Computed values

zinc-blende SiC (3C, F-43m) with 3.7% Bi substitution on the C sublattice (1.8×10²¹ dopants/cm³), neutral dopants in a periodic supercell, undoped r2SCAN lattice parameters, without SOC by HSE06 on r2SCAN geometries (remark: not checked against measurements; the valence band edge is ill-defined) → mean energy of the Bi p level in the valence band (above the valence band edge) -0.75 eV, bottom of the Bi p level in the valence band (above the valence band edge) -0.82 eV, top of the Bi p level in the valence band (above the valence band edge) -0.70 eV, filling of the Bi p level in the valence band 100 %, share on Bi of the Bi p level in the valence band 40 %
amorphous phase of MgSiO$_3$, reaction Si-O + NH3 → Si-NH2 + H-O of one molecule with one Si-O bond, attack on Si in one SiO4 unit, breaking a representative 1.61 Å bond to O with 1 Si and 3 Mg neighbors at 82°, 99° and 113° to that bond by transition-state theory on r2SCAN+rVV10 (remark: not checked against measurements; a learned potential made the glass; other bonds change too; the search is unsure in glasses with a metal; the attacked bond doesn't fully break; no tunnelling or back reaction) → log10 of the rate per bond in s⁻¹ (in equilibrium with the gas at 1 bar, 400 °C) -13.8, log10 of the rate per bond in s⁻¹ (in equilibrium with the gas at 1 bar, 900 °C) -5.9
monoclinic HfZrO$_4$ (HZO) (Pc), F–W complex (F$_\text{O}$–W$_\text{Hf}$), ordered alloy, lowest-energy configuration for each charge state by DD-r2SCAN (remark: not checked against measurements) → transition level above valence band (+1/0) 4.84 eV, pressure coefficient of the transition level's height above the valence band (+1/0) 34 meV/GPa, pressure coefficient of the transition level's depth below the conduction band (+1/0) -21 meV/GPa
a-InGaZnO$_4$ model prepared by cooling at 270 K/ps, In atom (bonded to 6 O at 2.09 to 2.45 Å), quenched structure 4, no defects by r2SCAN (remark: such values missed their lab check, which had only other elements; a learned potential made the glass) → quadrupole coupling C_Q of ¹¹⁵In 180 MHz, field-gradient asymmetry η 0.19
Ga$_2$O$_3$ (amorphous), O atom (bonded to 3 Ga at 1.85 to 1.87 Å), quenched structure 4, no defects by r2SCAN with semicore states (remark: such values missed their lab check; a learned potential made the glass) → quadrupole coupling C_Q of ¹⁷O 6.18 MHz
Ti(C$_2$H$_5$)Cl$_3$ dissociation into TiCl$_3$ and C$_2$H$_5$ on the Al-terminated (110) surface of γ-TiAl by rev-vdW-DF2 → Ti-C distance in the transition state (breaking bond) 3.75 Å, magnitude of the transition state's imaginary frequency (rigid slab) 63 cm-1, net Bader charge on the adsorbate in the transition state -1.90 e, zero-point correction to the forward barrier -0.06 eV
SiHCH$_3$ adsorbed at the Ru/Si-terminated (110) face of CsCl-type RuSi by r2SCAN+rVV10//rev-vdW-DF2 (remark: the same calculation in rev-vdW-DF2 missed its lab check) → formation energy (against CH4(g), SiH4(g) and H2(g)) -0.81 eV
cubic RuAl (ruthenium aluminide) (Pm-3m), randomly placed Ru vacancies, 24% of Ru sites, equivalent to 11.8 per 100 total lattice sites by PBEsol → density 6.71 g/cm³, volume change from the perfect crystal with as many sites (uncertain by 0.5 points or more) -2.2 %
α-cristobalite SiO2(101) with 4.9 single silanols per nm², reaction O-GaMe2* + O3 → O-GaMe(CH2-OOOH)* (oxidant's insertion; following O-H* + GaMe3 → O-GaMe2* + CH4; the grafted Ga is bonded to one O and one OH of the surface), 1.63 nm² cell by transition-state theory on r2SCAN+rVV10 (remark: not checked against measurements; one determinant describes ozone poorly) → log10 of the rate of crossing the barrier in s⁻¹ (from the gas at 1 Torr, per free site, 100 °C) -0.5, log10 of the rate of crossing the barrier in s⁻¹ (from the gas at 1 Torr, per free site, 200 °C) 0.0, log10 of the rate of crossing the barrier in s⁻¹ (from the gas at 1 Torr, per free site, 300 °C) 0.3, log10 of the rate of crossing the barrier in s⁻¹ (from the gas at 1 Torr, per free site, 400 °C) 0.6
HNMe2 adsorbed on Si(111), with one CH3 on each top Si atom, coverage 0.87 per nm², intact by r2SCAN+rVV10 → shortest nonbonded distance from adsorbate N to surface H 2.60 Å
clean (110) facet of Mo, reaction Si(nPr)Cl3 → SiC3H7* + Cl* + Cl* + Cl* (in which further bonds part too; Si(nPr)Cl3 = trichloro(propyl)silane), A = 1.12 nm², P = 10 Pa by transition-state theory on rev-vdW-DF2//r2SCAN+rVV10 (remark: this method missed its lab check on sticking probabilities; an upper limit; no saddle was found; other bonds change too) → log10 of the net rate per site in s⁻¹, ignoring competing reactions (150 °C) 4.3, log10 of the net rate per site in s⁻¹, ignoring competing reactions (250 °C) 4.2, log10 of the net rate per site in s⁻¹, ignoring competing reactions (350 °C) 4.2, log10 of the net rate per site in s⁻¹, ignoring competing reactions (450 °C) 4.2
amorphous Si$_3$N$_4$ with surface densities of 4.3 NH$_2$ and 4.3 NH per nm², reaction Ru(tmm)(CO)3 → Ru(tmm)(CO)2* + CO (Ru(tmm)(CO)3 = tricarbonyl(trimethylenemethane)ruthenium) at a full inhibitor layer of butanal (bound by butanal → C4H8O*; 0.9 per nm²), surface cell area 1.16 nm² by ωB97M-V//r2SCAN+rVV10 (remark: not checked against measurements; an unconfirmed saddle; its edge-sharing tetrahedra may be unusually reactive; one patch of a glass that a learned potential made; the slab has a lower form) → transition-state energy (relative to the separated reactants) 0.84 eV, activation barrier (from the adsorbed state) 1.67 eV, shift of the transition-state energy by the inhibitor (inhibited less uninhibited surface, each at its best site) -0.01 eV
splitting of a free HCOF molecule into neutral CHF and O fragments by CCSD(T)//ωB97X-D3(BJ) (remark: not checked against measurements) → bond dissociation energy at 0 K 7.91 eV
wurtzite GaN with 8.33% Ca and 8.33% Si on the cation sublattice, (0001) film, in-plane biaxial strain -2%, a single quasi-random Ga$_{40}$Ca$_4$Si$_4$N$_{48}$ configuration by r2SCAN+rVV10 (remark: not checked against measurements) → longitudinal sound speed along c at open circuit 8.19 km/s
clean (110) facet of W, Mo(CO)6 adsorbed on a full inhibitor layer of thiophene (bound by thiophene → C4H4S*; 2.7 per nm²), A = 1.48 nm², P = 10 Pa by transition-state theory on rev-vdW-DF2//r2SCAN+rVV10 (remark: not checked against measurements; with estimated vibrations) → log10 of the equilibrium fractional coverage by the intact molecule, ignoring reactions (250 °C) -8.6
H-covered Pd(111) at a coverage of 7.6 H atoms/nm², starting from the clean surface, 0.79 nm² supercell by r2SCAN+rVV10 (remark: its electronic state is in doubt; r2SCAN+rVV10's magnetism here may be an artefact; this method missed its lab check on level shifts) → work function 5.44 eV, change in work function from the unmodified surface 0.18 eV
gaseous Ir(acac)⁺, cation of: (acetylacetonato)iridium by ωB97M-V//ωB97X-D3(BJ) → ground-state spin multiplicity 2
SiH$_2$F$_2$ adsorbed on the (131) surface of C54-phase TiSi$_2$ with mixed Si/Ti termination (lattice parameters a < b < c) by rev-vdW-DF2 (remark: this method missed its lab check on binding energies; some starts fell apart, so it may be short-lived) → harmonic free energy of adsorption at 10 Pa (200 °C) -0.02 eV, harmonic free energy of adsorption at 10 Pa (300 °C) 0.23 eV, harmonic free energy of adsorption at 10 Pa (400 °C) 0.49 eV
monoclinic hafnium oxide (P2$_1$/c), F–H complex (F$_\text{O}$–H$_\text{i}$), at the O site with 4 Hf neighbors (average distance 2.20 Å), spin moment 1 μB in the -1 charge state and 0 μB in the -2 charge state, with the -1 charge state in a metastable structure by r2SCAN + one-dimensional multiphonon theory with HSE06 coupling (remark: it has rearranged away from the named sites; one charge is never the lowest (negative U); such values missed their lab check badly, and real capture can be far faster) → direct multiphonon capture cross-section at 300 K (electron capture at charge -1) 6.2e-18 cm²
F on O's site in a stack of monoclinic HfO2(010) between TiN(001) electrodes with 3.7 more O per nm², 10.0 Å from the electrode's outer plane at interface 1, in the monoclinic HfO2, at a site bonded to 3 Hf, 9.4×10¹³ per cm² by LAK (remark: one site in one model; includes a wider rearrangement of the stack; not checked against measurements) → formation energy at the electrode's Fermi level (against F2 molecules and O2 molecules) -0.16 eV
binding of HF to [WOF$_6$]²⁻ in water to give [WF$_7$(OH)]²⁻ by PBE0-D3(BJ)/SMD//B3LYP-D4 with no outer waters (remark: not checked against measurements, and ωB97M-V/SMD's mean absolute error on binding constants is 8.1 log units) → log10 of the equilibrium constant at 25 °C -16.6
hexagonal lanthanum oxide (P-3m1), La vacancy (V$_\text{La}$), charge 0, spin 1/2, about C1 symmetry, nucleus: La with 7 O at 2.28 to 2.79 Å, 2.63 Å from the atom with the most spin by DD-PBE0 on HSE06 geometries (remark: a lower, rearranged state exists; the state is in doubt; the isotropic part lacks core polarization) → isotropic ¹³⁹La hyperfine coupling a -8.88 MHz, axial ¹³⁹La hyperfine coupling b (A∥ = a + 2b) 0.54 MHz
3R-molybdenum disulfide, Ru interstitial defect (Ru$_\text{i}$) by r2SCAN+rVV10 → distance from the Ru atom to its nearest neighbour, S (charge +2) 2.34 Å, distance from the Ru atom to its nearest neighbour, S (charge +1) 2.31 Å, distance from the Ru atom to its nearest neighbour, S (charge 0) 2.29 Å
wurtzite aluminum nitride (P6$_3$mc), N vacancy (V$_\text{N}$), charge +2, spin 1/2, about C3v symmetry, nucleus: Al with 4 N at 1.87 to 1.92 Å, 2.97 Å from the atom with the most spin, mean of 6 alike by HSE06 (remark: rough, as it's sensitive to the k-mesh; the isotropic part lacks core polarization) → isotropic ²⁷Al hyperfine coupling a 7.23 MHz, axial ²⁷Al hyperfine coupling b (A∥ = a + 2b) 0.51 MHz